polar orthorhombic (Pca21) ZrO2 with Mg on 9.38% of the cation sites and compensating vacancies on 4.69% of the O sites, stress-free, one quasi-random Zr29Mg3O61 cell, single domain, axis 1 the long one and 3 along the polarization as counted from fluorite by HSE06 (remark: not checked against measurements; a more distorted form of the stress-free polar phase is lower) -> piezoelectric constant e31 -0.51 C/m², piezoelectric constant e32 -0.97 C/m², piezoelectric constant e15 0.09 C/m², piezoelectric constant e24 0.78 C/m²
polar Pca2₁ phase of ZrO2 with 6.25 cat.% Si, single-domain (001) epitaxial film at -3% in-plane biaxial strain, single Zr30Si2O64 SQS, 1 ∥ long axis, 3 ∥ polarization defined relative to the fluorite phase by PBEsol (remark: not checked against measurements) -> piezoelectric constant e31 -0.48 C/m², piezoelectric constant e32 -1.86 C/m², piezoelectric constant e15 0.08 C/m², piezoelectric constant e24 0.93 C/m²
polar o-ZrO2 with 3.12% of the cations replaced by Sr and 1.56% of the O sites left vacant as compensation, single-domain (001) epitaxial film at -2% in-plane biaxial strain, single Zr31SrO63 SQS, 1 ∥ long axis, 3 ∥ polarization defined relative to the fluorite phase by LDA (remark: not checked against measurements) -> piezoelectric constant e31 -0.44 C/m², piezoelectric constant e32 -2.04 C/m², piezoelectric constant e15 0.01 C/m², piezoelectric constant e24 0.82 C/m²
polar o-ZrO2 with 6.25% of the cations replaced by Al and 1.56% of the O sites left vacant as compensation, 0 GPa, Zr30Al2O63 quasirandom supercell, single configuration, single domain, 1-axis on the long axis, 3-axis on the polarization vector as defined from cubic fluorite by PBEsol (remark: not checked against measurements) -> piezoelectric constant e31 -1.24 C/m², piezoelectric constant e32 -2.11 C/m², piezoelectric constant e15 -0.23 C/m², piezoelectric constant e24 1.10 C/m²